Relaxed structures from a DFT study of Ta substituting for Si at the Σ5 (310)[001] symmetric tilt grain boundary in fluorite CoSi2

They can include metastable forms and reference structures, such as a clean host or a free molecule. Learned potentials proposed many of the starting structures, and made any amorphous part.

A slab (58 Co, 115 Si and 1 Ta atoms, net moment 0.5 μB), relaxed in r2SCAN with the first 30 atoms held:
174
Lattice="10.6311 0 0 0 8.4046 0 0 0 37.41" pbc="T T F"
Co 8.067 4.074 16.045
Si 1.344 8.139 16.164
Si 9.346 8.125 16.172
Si 1.404 2.187 16.713
Si 9.239 2.201 16.705
Co 5.44 6.574 16.734
Si 6.723 2.365 16.77
Si 3.931 2.54 16.78
Co 0.066 6.302 16.896
Co 10.599 3.744 17.556
Si 6.369 4.648 17.812
Co 4.032 4.795 17.834
Si 8.862 5.316 17.937
Co 2.718 0.79 18.036
Si 1.79 5.16 17.973
Si 3.649 7.077 18.015
Si 7.239 7.159 17.986
Co 8.003 0.861 18.071
Si 0.05 6.97 18.975
Si 9.291 2.719 19.149
Si 6.713 2.516 19.182
Si 1.285 2.681 19.154
Si 3.923 2.696 19.159
Co 5.461 6.512 19.225
Co 7.825 4.416 19.842
Si 6.624 0.042 19.986
Si 4.031 0.055 19.976
Si 9.226 0.244 19.969
Si 1.411 0.268 19.961
Co 2.617 4.339 19.97
Si 10.623 1.451 6.503
Co 5.287 1.533 6.809
Si 9.371 5.75 6.824
Si 1.227 5.724 6.863
Si 3.936 5.68 6.882
Co 2.614 4.083 7.545
Co 7.977 4.1 7.561
Si 1.393 8.197 7.587
Si 9.22 8.179 7.566
Si 3.965 8.306 7.597
Si 6.634 8.349 7.655
Co 5.323 6.604 8.299
Si 1.301 2.383 8.418
Si 3.968 2.435 8.4
Si 6.643 2.421 8.401
Si 9.284 2.43 8.398
Co 0 6.637 8.54
Si 3.979 4.898 9.248
Si 6.645 4.932 9.205
Si 9.268 4.924 9.246
Co 2.662 0.712 9.265
Co 7.988 0.727 9.275
Si 1.341 4.91 9.271
Co 5.308 3.253 10.104
Co 10.616 3.251 10.078
Si 4.024 7.426 10.056
Si 6.633 7.428 10.065
Si 1.349 7.46 10.143
Si 9.289 7.467 10.154
Si 1.318 1.562 10.93
Si 3.994 1.557 10.922
Si 6.642 1.575 10.929
Si 9.314 1.562 10.945
Co 2.695 5.77 10.935
Co 7.941 5.765 10.937
Si 1.345 4.071 11.759
Si 3.99 4.077 11.795
Si 6.628 4.087 11.775
Si 9.278 4.07 11.752
Co 0.016 8.284 11.82
Co 5.321 8.269 11.762
Co 2.665 2.381 12.606
Co 7.961 2.401 12.621
Si 1.354 6.593 12.634
Si 9.294 6.599 12.62
Si 3.992 6.599 12.668
Si 6.652 6.604 12.656
Si 9.287 0.722 13.433
Co 10.616 4.896 13.413
Si 1.37 0.692 13.461
Si 4.014 0.725 13.472
Si 6.625 0.729 13.464
Co 5.31 4.905 13.506
Si 1.278 3.175 14.248
Si 9.323 3.198 14.279
Si 3.927 3.255 14.292
Si 6.683 3.259 14.304
Co 8.012 7.484 14.347
Co 2.679 7.458 14.373
Si 6.72 5.722 15.085
Si 9.32 5.747 15.105
Si 1.323 5.762 15.054
Co 10.624 1.396 15.156
Co 5.31 1.634 15.223
Si 3.96 5.67 15.24
Si 6.65 8.328 15.945
Co 2.459 4.046 15.96
Si 4.025 8.331 15.982
Co 5.302 1.789 20.727
Co 10.597 1.864 20.814
Si 1.341 5.999 20.831
Si 9.255 6.007 20.799
Si 3.966 5.977 20.884
Si 6.665 6.013 21.012
Si 9.229 3.544 21.619
Co 2.641 7.724 21.64
Si 1.324 3.527 21.662
Si 3.97 3.487 21.669
Si 6.603 3.497 21.657
Co 7.994 7.735 21.677
Si 1.306 0.993 22.501
Si 3.967 1.004 22.492
Si 6.621 0.996 22.495
Si 9.302 1.01 22.518
Co 10.592 5.195 22.477
Co 5.291 5.153 22.579
Co 2.636 2.68 23.347
Co 7.948 2.691 23.328
Si 1.318 6.869 23.34
Si 3.961 6.875 23.343
Si 6.618 6.897 23.358
Si 9.294 6.887 23.356
Co 10.628 0.148 24.199
Co 5.28 0.172 24.176
Si 3.96 4.334 24.229
Si 6.612 4.334 24.241
Si 1.296 4.364 24.187
Si 9.295 4.352 24.183
Si 1.3 1.846 25.006
Si 3.965 1.846 25.045
Si 9.3 1.847 24.999
Si 6.608 1.854 25.012
Co 2.645 6.038 25.049
Co 7.949 6.045 25.009
Si 6.582 7.697 25.84
Si 1.279 7.683 25.883
Si 3.986 7.705 25.881
Si 9.306 7.698 25.874
Co 10.623 3.543 25.956
Co 5.277 3.551 25.986
Co 7.969 0.951 26.642
Si 9.224 5.187 26.648
Co 2.6 0.95 26.681
Si 1.368 5.199 26.72
Si 3.894 5.216 26.739
Si 6.685 5.258 26.677
Si 1.325 2.588 27.533
Si 3.872 2.629 27.534
Si 6.72 2.61 27.494
Si 9.251 2.578 27.501
Co 5.273 6.845 27.619
Co 10.589 6.761 27.576
Si 6.542 0.189 28.2
Si 1.239 0.119 28.357
Si 3.901 0.186 28.38
Co 8.022 4.322 28.388
Si 9.146 0.036 28.451
Co 2.583 4.318 28.507
Co 10.621 4.352 28.625
Ta 5.449 4.484 28.856
Co 5.306 1.836 29.094
Co 10.556 1.782 29.17
Si 1.307 6.121 29.341
Si 9.245 6.068 29.251
Si 3.799 6.274 29.377
Co 7.309 7.041 29.614
Si 1.466 3.061 30.046
Si 8.979 3.004 30.066
Co 2.513 7.873 30.083
Si 3.888 3.164 30.438
Si 6.575 0.598 30.639
Co 6.877 2.945 30.611
Si 7.365 5.104 30.658
Si 4.147 0.804 30.865

A slab (58 Co and 116 Si atoms, net moment 1.4 μB), relaxed in r2SCAN with the first 30 atoms held:
174
Lattice="10.6311 0 0 0 8.4046 0 0 0 37.41" pbc="T T F"
Co 8.067 4.074 16.045
Si 1.344 8.139 16.164
Si 9.346 8.125 16.172
Si 1.404 2.187 16.713
Si 9.239 2.201 16.705
Co 5.44 6.574 16.734
Si 6.723 2.365 16.77
Si 3.931 2.54 16.78
Co 0.066 6.302 16.896
Co 10.599 3.744 17.556
Si 6.369 4.648 17.812
Co 4.032 4.795 17.834
Si 8.862 5.316 17.937
Co 2.718 0.79 18.036
Si 1.79 5.16 17.973
Si 3.649 7.077 18.015
Si 7.239 7.159 17.986
Co 8.003 0.861 18.071
Si 0.05 6.97 18.975
Si 9.291 2.719 19.149
Si 6.713 2.516 19.182
Si 1.285 2.681 19.154
Si 3.923 2.696 19.159
Co 5.461 6.512 19.225
Co 7.825 4.416 19.842
Si 6.624 0.042 19.986
Si 4.031 0.055 19.976
Si 9.226 0.244 19.969
Si 1.411 0.268 19.961
Co 2.617 4.339 19.97
Si 10.622 1.452 6.503
Co 5.287 1.532 6.809
Si 9.37 5.748 6.824
Si 1.227 5.723 6.862
Si 3.939 5.676 6.882
Co 2.613 4.083 7.545
Co 7.976 4.099 7.561
Si 1.392 8.198 7.586
Si 9.218 8.181 7.566
Si 3.964 8.305 7.597
Si 6.635 8.348 7.654
Co 5.323 6.604 8.298
Si 1.3 2.383 8.418
Si 3.967 2.435 8.4
Si 6.642 2.42 8.402
Si 9.283 2.43 8.399
Co 10.629 6.637 8.537
Si 3.978 4.899 9.249
Si 6.645 4.931 9.206
Si 9.268 4.924 9.246
Co 2.662 0.712 9.266
Co 7.987 0.727 9.277
Si 1.34 4.911 9.27
Co 5.307 3.253 10.104
Co 10.616 3.251 10.078
Si 4.024 7.426 10.056
Si 6.632 7.428 10.065
Si 1.347 7.46 10.142
Si 9.29 7.467 10.153
Si 1.318 1.562 10.93
Si 3.993 1.557 10.923
Si 6.641 1.575 10.929
Si 9.314 1.562 10.945
Co 2.695 5.77 10.935
Co 7.941 5.766 10.937
Si 1.345 4.072 11.76
Si 3.989 4.078 11.795
Si 6.628 4.087 11.775
Si 9.277 4.071 11.752
Co 0.015 8.284 11.821
Co 5.32 8.27 11.762
Co 2.665 2.381 12.606
Co 7.961 2.402 12.621
Si 1.353 6.593 12.634
Si 9.294 6.6 12.62
Si 3.991 6.599 12.668
Si 6.652 6.604 12.656
Si 9.287 0.722 13.434
Co 10.615 4.897 13.413
Si 1.37 0.693 13.461
Si 4.013 0.726 13.472
Si 6.625 0.729 13.463
Co 5.309 4.905 13.507
Si 1.277 3.176 14.248
Si 9.322 3.198 14.279
Si 3.927 3.255 14.293
Si 6.682 3.259 14.304
Co 8.011 7.485 14.347
Co 2.679 7.458 14.373
Si 6.72 5.722 15.085
Si 9.32 5.747 15.105
Si 1.323 5.763 15.053
Co 10.623 1.397 15.156
Co 5.31 1.635 15.222
Si 3.959 5.67 15.24
Si 6.649 8.329 15.946
Co 2.458 4.048 15.962
Si 4.025 8.332 15.982
Co 5.304 1.787 20.728
Co 10.595 1.864 20.812
Si 1.339 6 20.834
Si 9.255 6.007 20.801
Si 3.96 5.98 20.878
Si 6.675 6.018 21.008
Si 9.228 3.541 21.623
Co 2.64 7.73 21.636
Si 1.321 3.527 21.661
Si 3.97 3.484 21.672
Si 6.609 3.491 21.663
Co 7.997 7.738 21.677
Si 1.296 0.992 22.503
Si 3.975 1.003 22.5
Si 6.625 0.996 22.504
Si 9.306 1.009 22.52
Co 10.587 5.192 22.479
Co 5.295 5.157 22.558
Co 2.624 2.67 23.343
Co 7.959 2.681 23.333
Si 1.304 6.882 23.33
Si 3.973 6.881 23.324
Si 6.623 6.891 23.36
Si 9.293 6.888 23.366
Co 5.3 0.162 24.181
Co 10.614 0.159 24.207
Si 3.955 4.329 24.202
Si 6.633 4.337 24.213
Si 1.288 4.356 24.183
Si 9.29 4.351 24.194
Si 1.296 1.848 25.021
Si 3.967 1.829 25.031
Si 6.638 1.828 25.047
Si 9.276 1.843 25.041
Co 2.648 6.045 24.994
Co 7.942 6.048 25.015
Co 5.301 3.51 25.891
Si 1.308 7.713 25.872
Si 3.974 7.711 25.854
Si 6.606 7.711 25.88
Si 9.281 7.729 25.891
Co 10.607 3.538 25.971
Si 1.353 5.249 26.636
Co 2.624 0.967 26.695
Co 7.95 0.972 26.744
Si 3.95 5.191 26.687
Si 6.644 5.179 26.703
Si 9.227 5.237 26.655
Si 3.954 2.665 27.534
Si 1.331 2.574 27.553
Si 9.263 2.589 27.562
Si 6.634 2.706 27.596
Co 10.621 6.841 27.556
Co 5.273 6.856 27.573
Co 2.561 4.352 28.346
Si 6.632 0.133 28.409
Si 3.942 0.176 28.373
Co 8.06 4.381 28.391
Si 9.254 0.148 28.513
Si 1.307 0.157 28.457
Co 0.029 4.396 28.514
Si 6.543 5.955 29.134
Co 5.257 1.848 29.235
Si 3.905 6.039 29.199
Si 9.29 6.131 29.184
Co 10.611 1.894 29.297
Si 1.345 6.116 29.302
Si 4.078 3.633 29.953
Si 8.903 3.13 30.091
Si 1.625 3.183 30.056
Co 7.847 7.539 30.135
Co 2.699 7.705 30.064
Co 6.614 3.49 30.249
Si 4.325 0.557 30.838
Si 6.775 1.055 30.757
Si 7.873 5.338 31.011

A slab (58 Co, 115 Si and 1 Ta atoms, net moment 1.7 μB), relaxed in r2SCAN with the first 30 atoms held:
174
Lattice="10.6311 0 0 0 8.4046 0 0 0 37.41" pbc="T T F"
Co 8.067 4.074 16.045
Si 1.344 8.139 16.164
Si 9.346 8.125 16.172
Si 1.404 2.187 16.713
Si 9.239 2.201 16.705
Co 5.44 6.574 16.734
Si 6.723 2.365 16.77
Si 3.931 2.54 16.78
Co 0.066 6.302 16.896
Co 10.599 3.744 17.556
Si 6.369 4.648 17.812
Co 4.032 4.795 17.834
Si 8.862 5.316 17.937
Co 2.718 0.79 18.036
Si 1.79 5.16 17.973
Si 3.649 7.077 18.015
Si 7.239 7.159 17.986
Co 8.003 0.861 18.071
Si 0.05 6.97 18.975
Si 9.291 2.719 19.149
Si 6.713 2.516 19.182
Si 1.285 2.681 19.154
Si 3.923 2.696 19.159
Co 5.461 6.512 19.225
Co 7.825 4.416 19.842
Si 6.624 0.042 19.986
Si 4.031 0.055 19.976
Si 9.226 0.244 19.969
Si 1.411 0.268 19.961
Co 2.617 4.339 19.97
Si 10.554 1.457 6.492
Ta 2.475 1.694 6.575
Co 5.259 1.56 6.778
Si 1.228 5.652 6.84
Si 9.387 5.711 6.81
Si 3.887 5.682 6.886
Co 2.615 4.025 7.526
Si 1.392 8.02 7.513
Si 9.205 8.131 7.514
Si 4.054 8.227 7.46
Co 7.967 4.116 7.572
Si 6.642 8.338 7.621
Co 5.32 6.584 8.308
Si 6.646 2.42 8.372
Si 9.232 2.456 8.415
Si 1.209 2.471 8.517
Si 4.086 2.461 8.467
Co -0.001 6.623 8.553
Co 2.676 0.726 9.124
Si 6.652 4.937 9.224
Co 7.992 0.72 9.251
Si 1.341 4.928 9.299
Si 3.985 4.912 9.263
Si 9.255 4.93 9.259
Si 4.011 7.447 10.045
Co 10.6 3.248 10.101
Co 5.323 3.259 10.128
Si 6.632 7.433 10.058
Si 1.385 7.479 10.125
Si 9.281 7.469 10.152
Si 1.346 1.54 10.913
Si 3.978 1.541 10.897
Si 6.657 1.571 10.93
Si 9.295 1.556 10.95
Co 2.699 5.777 10.94
Co 7.941 5.774 10.947
Si 1.343 4.08 11.77
Si 3.995 4.083 11.809
Si 6.633 4.091 11.794
Si 9.27 4.078 11.769
Co 0.03 8.286 11.79
Co 5.312 8.278 11.752
Co 2.665 2.372 12.587
Co 7.962 2.402 12.63
Si 1.353 6.594 12.634
Si 9.3 6.607 12.619
Si 3.994 6.607 12.665
Si 6.648 6.614 12.658
Si 9.298 0.721 13.424
Co 10.616 4.898 13.423
Si 1.367 0.69 13.455
Si 4.013 0.726 13.472
Si 6.622 0.731 13.459
Co 5.309 4.917 13.518
Si 1.281 3.17 14.242
Si 9.324 3.197 14.284
Si 3.926 3.254 14.285
Si 6.68 3.261 14.31
Co 8.016 7.49 14.345
Co 2.677 7.459 14.37
Si 6.73 5.727 15.087
Si 9.318 5.747 15.107
Si 1.325 5.764 15.057
Co 10.626 1.393 15.154
Co 5.308 1.635 15.222
Si 3.952 5.673 15.247
Si 6.649 8.331 15.944
Co 2.459 4.043 15.957
Si 4.024 8.332 15.982
Co 5.304 1.788 20.725
Co 10.595 1.865 20.806
Si 1.345 6.005 20.829
Si 9.25 6.01 20.796
Si 3.964 5.98 20.884
Si 6.669 6.015 21.016
Si 9.227 3.544 21.624
Co 2.646 7.728 21.642
Si 1.323 3.529 21.663
Si 3.978 3.488 21.667
Si 6.601 3.497 21.661
Co 7.989 7.736 21.68
Si 1.308 1.007 22.491
Si 3.986 0.998 22.503
Si 6.615 0.992 22.507
Si 9.29 1.024 22.506
Co 10.589 5.202 22.463
Co 5.291 5.16 22.573
Co 2.651 2.678 23.333
Co 7.935 2.687 23.325
Si 1.315 6.872 23.334
Si 3.964 6.876 23.353
Si 6.627 6.883 23.381
Si 9.283 6.876 23.364
Co 5.3 0.159 24.2
Co 10.612 0.16 24.155
Si 3.964 4.332 24.232
Si 6.619 4.335 24.242
Si 1.298 4.362 24.17
Si 9.281 4.356 24.175
Si 1.297 1.848 24.987
Si 6.623 1.847 25.046
Si 9.27 1.841 25.014
Si 3.982 1.85 25.026
Co 2.643 6.026 25.044
Co 7.947 6.026 25.043
Si 1.345 7.753 25.802
Si 9.246 7.754 25.818
Co 10.609 3.514 25.875
Si 3.975 7.716 25.883
Si 6.611 7.705 25.901
Co 5.294 3.526 25.957
Co 2.626 1.02 26.669
Co 7.943 1.003 26.73
Si 1.289 5.225 26.705
Si 9.299 5.216 26.696
Si 3.895 5.171 26.764
Si 6.69 5.171 26.758
Co 10.629 6.998 27.43
Si 1.283 2.664 27.552
Si 3.918 2.686 27.584
Si 6.644 2.698 27.632
Si 9.313 2.653 27.557
Co 5.279 6.807 27.595
Si 3.974 0.189 28.337
Si 6.641 0.093 28.389
Si 1.288 0.226 28.388
Si 9.262 0.2 28.462
Co 2.489 4.373 28.502
Co 8.102 4.371 28.468
Si 9.404 6.172 29.051
Co 5.296 1.782 29.231
Si 6.538 5.911 29.233
Si 1.276 6.183 29.179
Co 0.003 1.872 29.331
Si 3.885 6.054 29.251
Si 4.116 3.559 29.974
Co 10.579 4.379 30.038
Co 2.652 7.813 29.987
Si 8.784 2.909 30.136
Co 7.914 7.552 30.086
Si 1.788 2.939 30.162
Co 6.545 3.583 30.235
Si 6.984 1.187 30.613
Si 8.229 5.233 30.91
